{"compound": "MnNi₂Sn₃O₉", "space_group": "C2/c, #15", "method": "PBE+U", "formation energy per atom [eV per atom]": -1.64}
{"compound": "ZnSnF₆", "space_group": "Pm, #6", "method": "r2SCAN+D3(BJ)-ATM", "remark": "doubtful: it includes the strain energy of another functional's geometry", "formation energy per atom [eV per atom]": -2.53}
{"compound": "TiSnS₄", "space_group": "P3m1, #156", "method": "vdW-DF-C09", "remark": "doubtful: it includes the strain energy of another functional's geometry", "formation energy per atom [eV per atom]": -1.07}
{"compound": "SnGe₂O₃", "space_group": "I4/mmm, #139", "method": "GGA-PBE", "formation energy per atom [eV per atom]": -0.80}
{"compound": "LiPTeO6", "space_group": "Imma", "method": "MACE-MPA-0 (machine-learned potential)", "formation energy per atom [eV per atom]": -1.59}
{"compound": "CaMnFeAs2", "space_group": "I-4m2", "method": "PET-OMat-S (machine-learned potential)", "formation energy per atom [eV per atom]": -0.52}
{"compound": "Ge₅Sn₇", "space_group": "P3m1, #156", "method": "GGA-PBE", "formation energy per atom [eV per atom]": 0.06}
{"compound": "Mo₂S₃Se", "space_group": "Pmm2, #25", "method": "MACE-MPA-0+D3(BJ) (machine-learned potential)", "formation energy per atom [eV per atom]": -0.92}
{"compound": "La₂FeAlO₆", "space_group": "P4/mmm, #123", "method": "r²SCAN", "formation energy per atom [eV per atom]": -3.20}
{"compound": "VWCO", "space_group": "R3m, #160", "method": "GGA-PBE", "formation energy per atom [eV per atom]": -0.69}
{"compound": "Mg₂TiSiO₆", "space_group": "R3, #146", "method": "GGA-PBE", "formation energy per atom [eV per atom]": -2.82}
{"compound": "Pd₂Si", "space_group": "P6₃/mmc, #194", "experimental value": "Pd2Si (P-62m): formation enthalpy = -0.828 eV/atom (298 K)", "method": "r2SCAN+rVV10", "remark": "doubtful: it includes the strain energy of another functional's geometry", "formation energy per atom [eV per atom]": -0.50}
{"compound": "ScNbN₂Br₂", "space_group": "P-6m2, #187", "method": "rev-vdW-DF2", "formation energy per atom [eV per atom]": -0.96}
{"compound": "ScTi₆Nb", "space_group": "P-6m2, #187", "method": "DFT-LDA", "formation energy per atom [eV per atom]": 0.06}
{"compound": "Ca₂PF", "space_group": "R-3m, #166", "method": "DFT-LDA", "remark": "doubtful: it includes the strain energy of another functional's geometry", "formation energy per atom [eV per atom]": -2.10}
{"compound": "Rb₂LiRhF₆", "space_group": "P-3m1, #164", "method": "GGA-PBE", "remark": "doubtful: it includes the strain energy of another functional's geometry", "formation energy per atom [eV per atom]": -2.35}
{"compound": "MgZnO₂", "space_group": "C2/m, #12", "method": "GGA-PBE", "remark": "doubtful: it includes the strain energy of another functional's geometry", "formation energy per atom [eV per atom]": -1.96}
{"compound": "NbW₃S₇Se", "space_group": "P3m1, #156", "method": "DFT-LDA", "remark": "doubtful: it includes the strain energy of another functional's geometry", "formation energy per atom [eV per atom]": -1.02}
{"compound": "BaCaTi₂O₆", "space_group": "Pm, #6", "method": "GGA-PBEsol", "formation energy per atom [eV per atom]": -3.21}
{"compound": "Al₄AsP₃", "space_group": "P-43m, #215", "method": "GGA-PBE", "formation energy per atom [eV per atom]": -0.62}
{"compound": "Ir2Ag2AlAs", "space_group": "P4mm", "method": "PET-MAD-S 1.6 (machine-learned potential)", "formation energy per atom [eV per atom]": -0.20}
{"compound": "Hg₂NiF₄", "space_group": "Imma, #74", "method": "PBE+U", "formation energy per atom [eV per atom]": -1.66}
{"compound": "Mn2As", "space_group": "P4/nmm", "system": "spins ferromagnetic", "method": "PBE+rVV10L", "remark": "doubtful: it includes the strain energy of another functional's geometry", "formation energy per atom [eV per atom]": -0.17}
{"compound": "Sn₅S₄Se", "space_group": "Immm, #71", "method": "PET-MAD-S 1.6 (machine-learned potential)", "formation energy per atom [eV per atom]": -0.42}